Computed values

Q: What does MACE-MPA-0 (machine-learned potential) give for monoclinic CdGe2O6Sn [No. 15]?
A: The enthalpy of formation is -1.6 eV atom⁻¹.

Q: What does HSE06 give for RbLiSnCl6 [P312]?
A: The enthalpy of formation is -1.5 eV atom⁻¹.

Q: What does optB86b-vdW give for tetragonal Ru2Ti3W [No. 123] (remark: doubtful: it includes the strain energy of another functional's geometry)?
A: The enthalpy of formation is -0.5 eV atom⁻¹.

Q: What does SevenNet-l3i5 (machine-learned potential) give for monoclinic S3SnSr2 [No. 15]?
A: The enthalpy of formation is -1.5 eV atom⁻¹.

Q: What does r2SCAN give for cubic La4S3Se [No. 221]?
A: The enthalpy of formation is -2.4 eV atom⁻¹.

Task: estimate the MACE-MPA-0 (machine-learned potential) result for K4Ta3BiO12 [Im-3m].
Answer: enthalpy of formation -2.4 eV atom⁻¹

Task: estimate the PBEsol result for Na2ScSbSe3S [Pm].
Answer: enthalpy of formation -1.1 eV atom⁻¹

Q: What does vdW-DF give for monoclinic AgCa2Se4Y [No. 10]?
A: The enthalpy of formation is -1.7 eV atom⁻¹.

Q: What does BEEF-vdW give for Ta5W4Mo [P4/mmm] (remark: doubtful: it includes the strain energy of another functional's geometry)?
A: The enthalpy of formation is -0.1 eV atom⁻¹.

Task: estimate the r2SCAN+SOC result for YIrGe [Pnma].
Answer: enthalpy of formation -1.0 eV atom⁻¹

Task: estimate the PBEsol result for monoclinic Li5Lu [No. 12].
Answer: enthalpy of formation 0.1 eV atom⁻¹

Q: What does SOGGA give for tetragonal Ni3Ti5 [No. 123] (remark: doubtful: it includes the strain energy of another functional's geometry)?
A: The enthalpy of formation is -0.3 eV atom⁻¹.

Q: What does r2SCAN give for tetragonal La4OSn2 [No. 139]?
A: The enthalpy of formation is -1.5 eV atom⁻¹.

Task: estimate the r2SCAN result for monoclinic As2B3Ga2N3 [No. 8].
Answer: enthalpy of formation -0.1 eV atom⁻¹

Task: estimate the TPSS result for rhombohedral Br6CaIn2Pb [No. 146].
Answer: enthalpy of formation -1.2 eV atom⁻¹

Task: estimate the N12 result for rhombohedral LaRbSe2 [No. 166] (remark: doubtful: it includes the strain energy of another functional's geometry).
Answer: enthalpy of formation -1.7 eV atom⁻¹